First-principles data

compound & symmetry & case & functional & remark & result \\
\hline
gaseous RuCl2(OH)⁺ & - & triplet, cation of: dichloro(hydroxo)ruthenium & ωB97M-V//ωB97X-D3(BJ) & - & electronic energy difference E(quintet) − E(triplet) 0.36 eV \\
c-Si & - & N_Si–Sn_Si center, in its lowest form at each charge & DFT-HSE06 & - & relaxation volume of the defect with charge 0 -12.1 Å³; dE_f/dε for biaxial strain in the (001) plane, tension positive, q = 0 93 meV/%; strain sensitivity of the defect formation energy under [110] uniaxial tensile stress, signed minimum over orientations (q = 0) 2 meV/%; highest slope of formation energy vs. tensile strain among defect orientations, uniaxial stress along [110], charge 0 85 meV/% \\
a-In-Zn-O (cation ratio In:Zn = 1:5) & - & In atom (bonded to 5 O; 1.80 Å from the defect) at an O vacancy (charge +2; the missing O was bonded to 2 In and 2 Zn; nearest metals In at 1.8 Å, Zn at 2.2 Å, Zn at 2.5 Å, In at 2.9 Å and Zn at 3.2 Å) & HSE06 on r²SCAN geometries & such values missed their lab check, which had only other elements; a learned potential made the glass & C_Q(¹¹⁵In) 227 MHz \\
gaseous CrO3⁻ & - & doublet, anion of: chromium trioxide & ωB97X-D3(BJ) & - & Cr–O distance (center to ligand) 1.608 Å; θ(O–Cr–O) 120 deg \\
polar orthorhombic (Pca21) HfO2 with Ca on 3.12% of the cation sites and compensating vacancies on 1.56% of the O sites & - & (111) film at -2% biaxial strain, one quasi-random Hf31CaO63 cell & DFT (LDA) & not checked against measurements & εr^S (static, mean) 20.3; out-of-plane static relative permittivity of the film, strain-clamped 21.8; mean optical dielectric constant 5.11; clamped static relative permittivity along a (long axis) 18.1; static dielectric constant along b at fixed strain 21.6; static dielectric constant along the polar c axis at fixed strain 21.3 \\
amorphous InGaZnO4 of low density (5.53 g/cm³) & - & O atom (bonded to 3 In and 1 Zn at 2.04 to 2.28 Å), defect-free, quenched sample 4 & LAK on r²SCAN geometries & such values missed their lab check; a learned potential made the glass & ¹⁷O quadrupolar coupling constant C_Q 3.34 MHz \\
copper cluster (n = 3) on a bare TaC(100) substrate & - & lowest heaped or upright form & r²SCAN+rVV10 & - & d_min(Cu-Cu) in the cluster 2.29 Å; distance to the nearest surface C atom 1.87 Å; Bader net charge on the supported cluster (positive = electron-deficient) -0.03 e; net Hirshfeld spin moment of the cluster 0.0 μB; adhesion energy from a single-point free-cluster reference at the supported geometry (positive if bound) 5.13 eV \\
hydroxylated anatase TiO2(001), with 4.7 terminal OH per nm² & - & C atom (bonded to 3 H and N; one of 2 alike) of intact adsorbed SiMe3(NMe2), coverage 0.78 per nm² & r²SCAN ΔSCF on r²SCAN+rVV10 geometries & not checked against measurements; the real surface's full reconstruction is left out; at best metastable, as a reacted form is lower & C 1s core-level shift relative to C bonded to 3 H and one N in gas-phase SiMe3(NMe2) -0.59 eV; initial-state contribution to the C 1s core-level shift relative to C bonded to 3 H and N in gas-phase SiMe3(NMe2) 0.80 eV; final-state contribution to the C 1s core-level shift relative to C bonded to 3 H and N in gas-phase SiMe3(NMe2) -1.39 eV \\
reactant complex of the gas-phase protolysis Cu(iPr-amd) + N2H4 → Cu(NH2NH) + HiPr-amd & - & singlet; HiPr-amd: N,N'-diisopropylacetamidine, iPr-amd: N,N'-diisopropylacetamidinate & ωB97X-D3(BJ) & - & relative entropy at 298 K and 1 bar (vs. separated reactants) -175.9 J/(mol K); Hirshfeld partial charge summed over the first reactant's atoms -0.14 e \\
fluorinated (111) face of MgO with 13.1 bridging fluorine atoms per square nanometer, after exchange of 1.1 oxygen atoms per square nanometer for 2 F each & - & 0.92 nm² cell & r²SCAN+rVV10 & a rebuilt layer, which a real surface needn't reach & N_broken (back bonds, per cell) 2 \\
amorphous SiO2 surface carrying 4.1 × 10¹⁴ OH/cm² & - & band of the rock of CH3 bonded to Si (the 2nd highest in wavenumber of 3 such; one mode per cell) at the reacting site after the step O-H* + SiMe3Cl → O-SiMe2Cl* + CH4, 1.5 nm² cell & DFT-PBEsol & not checked against measurements; one small patch, and a learned potential made the glass; the product may have lower forms & IR intensity per cell with the field normal to the surface 0.2 km/mol \\
clean RuAl(110) surface & - & F atom (in C4F3; bonded to C; F-C 1.31 Å; one of 2 alike) of reacted hexafluorobutadiene (split into 3 × F (on Al and Ru) and C4F3 (on Al and Ru)), coverage 1.00 per nm² & r²SCAN on r²SCAN+rVV10 geometries & other products may be lower & ground-state q_Bader(F) -0.64 e; final-state Bader charge of F, including the core-hole charge 0.05 e; adsorbate's uptake of Bader electrons in response to core ionisation (overstates the charge transfer) 0.68; peak-to-peak variation of the initial-state fluorine 1s shift among like atoms 0.30 eV \\
HfO2:Si (Pca2₁, Si on 6.25% of cation sites) & - & (111) film at 0% biaxial strain, one quasi-random Hf30Si2O64 cell, lowest unconstrained path found for polarization reversal in 32 formula units & r²SCAN+rVV10 & not checked against measurements & transition-state energy for polarization switching, relative to the initial polar state 20.6 meV per formula unit \\
Se vacancy with added O near the interface of amorphous HfO2 on monolayer WSe2 & - & 1.6 Å into the monolayer WSe2 from interface 1 & HSE06+D3(BJ) & one site in one model; shallow levels aren't counted & stable charge state across the band gap of monolayer WSe2 0.00 e \\
ScF3(100) at its fivefold site & - & reaction Sc* + 3 F* + 3 Hacac(g) → Sc vacancy + Sc(acac)3(g) + 3 HF(g) at a top Sc atom (originally bonded to 5 F), 1.62 nm² cell & HSE06-D3(BJ)//r²SCAN+rVV10 & r2SCAN+rVV10 missed its lab check on which materials etch; the vacancy's form may be peculiar to r2SCAN+rVV10 & net reaction energy per atom removed 4.50 eV \\
Mo(NH)Cl2_ads + H_ads → Mo(NH)Cl_ads + HCl_ads on Mo2N(001) (β phase, Mo/N-terminated) & - & - & rev-vdW-DF2 & the saddle is only one stage's, and another may be higher; DFT didn't follow the whole path & Mo-Cl bond length in the transition state (breaking bond) 3.17 Å; length of the forming Cl-H bond in the transition state 1.32 Å; imaginary frequency of the transition state (magnitude, rigid slab) 63 cm⁻¹; q_ads(TS), net Bader charge -0.66 e; ΔE_ZPE‡ for the forward reaction 0.06 eV \\
TiI4/SiH3Cl thermal ALD process for TiSi2 on Si-terminated C49 TiSi2(021) (a < c < b setting) & - & doses: 10 Pa for 2 s then 100 Pa for 10 s, with 5 s purges & a mean-field microkinetic model on r²SCAN+rVV10//rev-vdW-DF2 (worse than guessing on published processes) & this model missed its lab check; some by-products' volatility is assumed; no growth of TiSi2, with solid TiCl3 favoured; that may be false, as this functional puts deposition too far uphill; not yet steady & net growth per cycle of silicon at a deposition temperature of 100 °C 0.0077 atoms/nm²; net growth per cycle of titanium at a deposition temperature of 100 °C 0.00 atoms/nm² \\
entrance-channel complex of the gas-phase IrCl3 + H → IrCl2 + HCl abstraction & - & quartet & ωB97X-D3(BJ) & - & interatomic distance R(Ir-Cl) for the bond cleaved during the reaction 2.20 Å; Ir-Cl Mayer bond order (bond broken by the reaction) 1.13; r(H–Cl) for the bond made in the reaction 2.59 Å; Mayer bond index of the H-Cl bond that the reaction creates 0.04 \\
Nb & Im-3m, cubic & helium interstitial at a coherent twin boundary (CTB) lying on (112), after sliding sideways from the ideal structure & PBEsol on r²SCAN geometries & not checked against measurements; may not be converged with the cell's size & minimum segregation energy over the fault sites (E_seg < 0 when bound) 0.073 eV; ΔE_seg (most favorable site near the fault, negative = segregation favored) 0.059 eV \\
gaseous MoH2F2⁻ & - & quartet, anion of: difluorodihydridomolybdenum & ωB97X-D3(BJ) & a ground state's spin is unsure & Mo–H distance (center to ligand) 1.729 Å; Mo–F distance (center to ligand) 1.992 Å; θ(F–Mo–F) 134 deg; θ_min(F–Mo–H) 91 deg; largest F–Mo–H bond angle 122 deg; θ(H–Mo–H) 93 deg \\
gas-phase EI fragmentation RuOCl3 + e⁻ → [RuCl3]⁺ + O + 2e⁻ & - & - & B2GP-PLYP-D3(BJ)//ωB97X-D3(BJ) & not checked against measurements & reaction threshold energy from thermochemistry at 0 K 13.88 eV \\
a-In-Zn-O (cation ratio In:Zn = 1:1) & - & O atom (bonded to 3 In; 3.35 Å from the defect) at an O vacancy holding one H (charge -1; as H on metal; the missing O was bonded to 4 In; nearest metals In at 1.9 Å, In at 2.1 Å, In at 2.3 Å, In at 2.6 Å and Zn at 3.1 Å) & HSE06 on r²SCAN geometries & such values missed their lab check; a learned potential made the glass; it may ionize in a larger cell; metals trap two of the electrons, and in HSE06 such forms are almost never as stable as charge +1 & ¹⁷O quadrupolar coupling constant C_Q 5.52 MHz \\
Si3N4 on Si(001) & - & interstitial H (charge -1; 1.1 Å into the amorphous Si3N4 from the interface; nearest its centre are H at 0.0 Å, Si at 1.5 Å and H at 2.1 Å) in a stack & PBEsol on HSE06 geometries & atoms' shifts narrowly missed their lab check; one small model of the interface & initial-state contribution to the defect-induced N 1s binding-energy shift of an atom 2.8 Å from the defect's center -0.31 eV; initial-state contribution to the defect-induced Si 2p binding-energy shift of an atom 2.8 Å from the defect's center -0.46 eV; initial-state contribution to the defect-induced N 1s binding-energy shift of an atom 3.2 Å from the defect's center -0.24 eV; initial-state contribution to the defect-induced Si 2p binding-energy shift of an atom 3.3 Å from the defect's center -0.22 eV; initial-state contribution to the defect-induced N 1s binding-energy shift of an atom 3.3 Å from the defect's center -0.72 eV; initial-state contribution to the defect-induced Si 2p binding-energy shift of an atom 3.4 Å from the defect's center -0.31 eV \\
zirconium-doped wurtzite AlN (6.25% of the cation sites) with 2.08% compensating cation vacancies & - & (0001) film at +2% biaxial strain, one quasi-random Al44Zr3N48 cell & DFT-PBEsol & not checked against measurements & a 3.221 Å; c-axis lattice constant 4.879 Å \\
breakdown of CHCHCHCHCCH already adsorbed on Al-terminated θ-CuAl2(001) into co-products CHCHCHCCH* and CH* & - & - & harmonic transition-state theory on optB88-vdW//rev-vdW-DF2 & the same calculation in rev-vdW-DF2 missed its lab check on barriers; the surface itself rearranges & log10(kf/s⁻¹) at 200 °C 1.6; log10(kf/s⁻¹) at 300 °C 3.7; log10(kf/s⁻¹) at 400 °C 5.2; log10 of the backward rate constant in site⁻¹ s⁻¹ at 300 °C and unit coverages 2.3 \\
the aqueous conversion of [PbF(OH)(H2O)2] (seesaw, singlet) to [PbF(OH)] (bent, singlet) & - & balanced by liquid water & r²SCAN-D4/SMD//B3LYP-D4 with no outer waters & not checked against measurements & ΔG⦵ at 25 °C 6.2 kJ/mol \\
dissociation of adsorbed AlHI into AlI* and H* on Al-terminated Al3Ta(110) & - & - & rev-vdW-DF2 & - & Al-H bond length in the transition state (breaking bond) 2.34 Å; imaginary frequency of the transition state (magnitude, rigid slab) 53 cm⁻¹; q_ads(TS), net Bader charge -0.72 e; ΔE_ZPE‡ for the forward reaction -0.06 eV \\
gas-phase ion-pair formation e⁻ + TiCp(NMe2)3 → Ti(NMe2)3⁺ + Cp⁻ + e⁻ & - & - & PBE0-D3(BJ)//ωB97X-D3(BJ) & not checked against measurements & reaction threshold energy from thermochemistry at 0 K 7.14 eV \\
amorphous mixed oxide of indium, gallium and zinc in the atomic proportions 4:2:3 & - & Ga atom (bonded to 4 O; 3.99 Å from the defect) at an O vacancy holding one H (charge +1; as H on metal; the missing O was bonded to 3 In; nearest metals In at 2.0 Å, In at 2.2 Å, In at 2.2 Å, Ga at 3.0 Å and Zn at 3.1 Å) & HSE06 on r²SCAN geometries & such values missed their lab check; a learned potential made the glass & ⁷¹Ga quadrupole coupling constant (C_Q) 24.5 MHz \\
Cu2O(100) with 5.6 bridging OH per nm² (a model of copper's native oxide) & - & reaction [C6H6N]* + Hf(NMe2)4 → NMe2* + [C6H6N]Hf(NMe2)3 (Hf(NMe2)4 = tetrakis(dimethylamido)hafnium) at a full inhibitor layer of aniline (bound by aniline + OH* → C6H6N* + H2O; 4.2 per nm²), 1.43 nm² cell & HSE06-D3(BJ)//r²SCAN+rVV10 & not checked against measurements; a surface atom is drawn up, over an unknown barrier; an inhibitor lifts off the surface, over an unknown barrier; from a constrained structure, not a true saddle & ΔETS (vs. separated reactants) 3.68 eV; activation barrier from the adsorbed state 4.43 eV \\
single Mg atom on a pristine graphene monolayer without a substrate & - & - & r²SCAN+rVV10 & this method missed its lab check & binding strength at the deepest site, measured from the isolated atom (positive if bound) 0.14 eV; transition-state energy relative to the isolated atom, for passage through the sheet 10.03 eV; formation energy at the most stable site, referenced to bulk Mg 1.67 eV; relative energy of the pass-through transition state (zero: Mg atom in its bulk) 11.84 eV \\
a-Si3N4 surface bearing 4.3 NH2 groups and 4.3 NH groups per nm² & - & reaction N-H* + Ru(tmm)(CO)3 → N-Ru(CO)3(tmm·H)* (Ru(tmm)(CO)3 = tricarbonyl(trimethylenemethane)ruthenium) at a full inhibitor layer of trichloro(propyl)silane (bound by Si(nPr)Cl3 + H* → SiC3H7Cl2* + HCl; 2.6 per nm²), less one molecule per cell,, 1.16 nm² cell, gas at 10 Pa & transition-state theory on HSE06-D3(BJ)//r²SCAN+rVV10 & not checked against measurements; from a constrained structure, not a true saddle; its edge-sharing tetrahedra may be unusually reactive; one patch of a glass that a learned potential made; the slab has a lower form; the true top may be higher; with estimated vibrations & log10 of the first-order rate constant for reaction of the adsorbed species, in s⁻¹, at 250 °C -2.3 \\